Simulation summary

According to r²SCAN, hexagonal CaNi₆Ga₄ in P-6m2 has an unscreened Drude plasma energy of 3.46 eV, a minimum unscreened plasma energy over polarizations of 3.13 eV, a first (lowest) plasmon energy of 14.48 eV, a plasmonic FOM (−Re ε/Im ε) at 633 nm of 0.32, an αs (opaque sample) of 39 % and a T_vis of a 10 nm film of 27 %.
At the r²SCAN level, trigonal LaInGe in P3m1 shows an unscreened Drude plasma energy of 1.91 eV, a minimum unscreened plasma energy over polarizations of 1.73 eV, a first (lowest) plasmon energy of 12.18 eV, an αs (opaque sample) of 50 %, a T_vis of a 10 nm film of 22 % and a spectral width of the indefinite-permittivity range of 0.00 eV.
At the r²SCAN level, monoclinic Sc₆SiTe₃S₂ in C2/m shows an unscreened Drude plasma energy of 3.32 eV, a minimum unscreened plasma energy over polarizations of 1.98 eV, a first (lowest) plasmon energy of 17.57 eV, an αs (opaque sample) of 58 %, a T_vis of a 10 nm film of 43 % and a spectral width of the indefinite-permittivity range of 0.49 eV.
At the r²SCAN level, monoclinic HfIn in P2/m shows an unscreened Drude plasma energy of 3.91 eV, a minimum unscreened plasma energy over polarizations of 3.16 eV, a first (lowest) plasmon energy of 14.20 eV, an αs (opaque sample) of 44 %, a T_vis of a 10 nm film of 24 % and a spectral width of the indefinite-permittivity range of 0.00 eV.
At the r²SCAN level, hexagonal Mg₃IrGa₃Ge₂ in P-62m shows an unscreened Drude plasma energy of 5.43 eV, a minimum unscreened plasma energy over polarizations of 5.08 eV, a first (lowest) plasmon energy of 15.89 eV, an αs (opaque sample) of 43 %, a T_vis of a 10 nm film of 18 % and a spectral width of the indefinite-permittivity range of 0.00 eV.
At the r²SCAN level, tetragonal Au₂TaAl in P4mm shows an unscreened Drude plasma energy of 5.25 eV, a minimum unscreened plasma energy over polarizations of 4.19 eV, a first (lowest) plasmon energy of 15.08 eV, an αs (opaque sample) of 41 %, a T_vis of a 10 nm film of 20 % and a spectral width of the indefinite-permittivity range of 0.00 eV.
At the r2SCAN+rVV10 level, monoclinic RaLaBr₄ in C2/c shows an unscreened Drude plasma energy of 1.67 eV, a minimum unscreened plasma energy over polarizations of 0.05 eV, a first (lowest) plasmon energy of 1.13 eV, an onset of interband transitions of 1.38 eV, an above-plasmon transparency window width of 0.26 eV and an αs (opaque sample) of 82 %.
At the r²SCAN level, tetragonal Y₂MgAu₃Zn₄ in P-4m2 shows an unscreened Drude plasma energy of 5.84 eV, a minimum unscreened plasma energy over polarizations of 4.85 eV, a first (lowest) plasmon energy of 11.58 eV, a plasmonic FOM (−Re ε/Im ε) at 633 nm of 1.1, an αs (opaque sample) of 30 % and a T_vis of a 10 nm film of 42 %.
According to r²SCAN, rhombohedral La₂Zn₁₂Al₅ in R-3m has an unscreened Drude plasma energy of 4.28 eV, a minimum unscreened plasma energy over polarizations of 4.20 eV, a first (lowest) plasmon energy of 13.15 eV, a plasmonic FOM (−Re ε/Im ε) at 633 nm of 0.30, an αs (opaque sample) of 30 % and a T_vis of a 10 nm film of 11 %.
At the r²SCAN level, hexagonal Hf₂ZnAl₃ in P6₃/mmc shows an unscreened Drude plasma energy of 3.01 eV, a minimum unscreened plasma energy over polarizations of 2.79 eV, a first (lowest) plasmon energy of 16.83 eV, an αs (opaque sample) of 43 %, a T_vis of a 10 nm film of 20 % and a spectral width of the indefinite-permittivity range of 0.00 eV.
At the r²SCAN level, orthorhombic Mg₂Pt₅Sb in Pbam shows an unscreened Drude plasma energy of 3.49 eV, a minimum unscreened plasma energy over polarizations of 3.20 eV, a first (lowest) plasmon energy of 18.38 eV, a plasmonic FOM (−Re ε/Im ε) at 633 nm of 0.31, an αs (opaque sample) of 37 % and a T_vis of a 10 nm film of 16 %.
At the r²SCAN level, tetragonal Hf₄RhZn₃ in P4/mmm shows an unscreened Drude plasma energy of 3.20 eV, a minimum unscreened plasma energy over polarizations of 2.60 eV, a first (lowest) plasmon energy of 15.86 eV, an αs (opaque sample) of 43 %, a T_vis of a 10 nm film of 21 % and a spectral width of the indefinite-permittivity range of 0.00 eV.
At the r²SCAN level, B19 MoRh in Pmma shows an unscreened Drude plasma energy of 7.02 eV, a minimum unscreened plasma energy over polarizations of 6.56 eV, a first (lowest) plasmon energy of 10.67 eV, an αs (opaque sample) of 35 %, a T_vis of a 10 nm film of 10 % and a spectral width of the indefinite-permittivity range of 0.00 eV.
According to r²SCAN, tetragonal TiCrMn₂ in P4/mmm has an unscreened Drude plasma energy of 5.40 eV, a minimum unscreened plasma energy over polarizations of 4.90 eV, a first (lowest) plasmon energy of 16.05 eV, an αs (opaque sample) of 45 %, a T_vis of a 10 nm film of 33 % and a spectral width of the indefinite-permittivity range of 0.00 eV.
At the r²SCAN level, orthorhombic Sr₃Pt₃Zn in Cmcm shows an unscreened Drude plasma energy of 3.27 eV, a minimum unscreened plasma energy over polarizations of 2.83 eV, a first (lowest) plasmon energy of 10.48 eV, a plasmonic FOM (−Re ε/Im ε) at 633 nm of 0.17, an αs (opaque sample) of 47 % and a T_vis of a 10 nm film of 43 %.
At the r²SCAN level, orthorhombic Ni₃Sn in Pmmn shows an unscreened Drude plasma energy of 4.56 eV, a minimum unscreened plasma energy over polarizations of 4.11 eV, a first (lowest) plasmon energy of 15.65 eV, a plasmonic FOM (−Re ε/Im ε) at 633 nm of 0.44, an αs (opaque sample) of 39 % and a T_vis of a 10 nm film of 33 %.
According to r²SCAN, hexagonal YRhIn in P-62m has an unscreened Drude plasma energy of 3.35 eV, a minimum unscreened plasma energy over polarizations of 2.87 eV, a first (lowest) plasmon energy of 13.20 eV, an αs (opaque sample) of 41 %, a T_vis of a 10 nm film of 28 % and a spectral width of the indefinite-permittivity range of 0.00 eV.
According to r²SCAN, PdCu3Al2 in Fddd has an unscreened Drude plasma energy of 6.55 eV, a minimum unscreened plasma energy over polarizations of 5.62 eV, a first (lowest) plasmon energy of 17.12 eV, a plasmonic FOM (−Re ε/Im ε) at 633 nm of 1.0, an αs (opaque sample) of 30 % and a T_vis of a 10 nm film of 39 %.
At the r²SCAN level, rhombohedral Ca₃Zn₈In in R3m shows an unscreened Drude plasma energy of 4.44 eV, a minimum unscreened plasma energy over polarizations of 4.33 eV, a first (lowest) plasmon energy of 11.71 eV, a plasmonic FOM (−Re ε/Im ε) at 633 nm of 1.0, an αs (opaque sample) of 22 % and a T_vis of a 10 nm film of 18 %.
According to r²SCAN, monoclinic Ba₃Ga₄Al₂ in C2/m has an unscreened Drude plasma energy of 2.76 eV, a minimum unscreened plasma energy over polarizations of 1.70 eV, a first (lowest) plasmon energy of 10.60 eV, an αs (opaque sample) of 51 %, a T_vis of a 10 nm film of 28 % and a spectral width of the indefinite-permittivity range of 0.00 eV.
According to r²SCAN, orthorhombic BaPd₅Ge₂ in Immm has an unscreened Drude plasma energy of 3.93 eV, a minimum unscreened plasma energy over polarizations of 3.43 eV, a first (lowest) plasmon energy of 12.06 eV, a plasmonic FOM (−Re ε/Im ε) at 633 nm of 0.13, an αs (opaque sample) of 43 % and a T_vis of a 10 nm film of 28 %.
At the r²SCAN level, V2W3Cr2 in R-3m shows an unscreened Drude plasma energy of 5.34 eV, a minimum unscreened plasma energy over polarizations of 4.90 eV, a first (lowest) plasmon energy of 10.98 eV, an αs (opaque sample) of 37 %, a T_vis of a 10 nm film of 15 % and a spectral width of the indefinite-permittivity range of 0.00 eV.
According to r²SCAN, triclinic CaAu₆Sn in P-1 has an unscreened Drude plasma energy of 5.43 eV, a minimum unscreened plasma energy over polarizations of 4.49 eV, a first (lowest) plasmon energy of 10.67 eV, a plasmonic FOM (−Re ε/Im ε) at 633 nm of 1.1, an αs (opaque sample) of 28 % and a T_vis of a 10 nm film of 30 %.
At the r²SCAN level, tetragonal BaCo₆As₄ in I4/mmm shows an unscreened Drude plasma energy of 3.27 eV, a minimum unscreened plasma energy over polarizations of 2.24 eV, a first (lowest) plasmon energy of 14.08 eV, a plasmonic FOM (−Re ε/Im ε) at 633 nm of 0.16, an αs (opaque sample) of 45 % and a T_vis of a 10 nm film of 35 %.